First-principles data

- Ag2SiS3 [Cmc21]: r2SCAN volume 21.3 Å³ per atom
- stannite-type copper cadmium tin selenide: HISS calculated minimum direct band gap 1.010 eV [experimental value: band gap 0.96 eV (tetragonal)]